{"formula": "dimer-reconstructed Si0.5Ge0.5(100) bearing OH on Si and H on Ge in all dimers, in an alternating left-right pattern along the row", "xc": "r²SCAN ΔSCF on r²SCAN+rVV10 geometries", "remark": "one random arrangement of the alloy; a 3p hole stands in for the 3d one", "EB(Ge 3d5/2) (interior site ~6 Å deep, E_vac = 0, calibrated to one experimental line) [eV]": 33.32}
{"formula": "Ge(100)-(2×1):H,OH with one of each on every dimer and all OH along the same edge of the row", "xc": "r²SCAN ΔSCF on r²SCAN+rVV10 geometries", "remark": "a 3p hole stands in for the 3d one", "EB(Ge 3d5/2) (interior site ~6 Å deep, E_vac = 0, calibrated to one experimental line) [eV]": 33.84}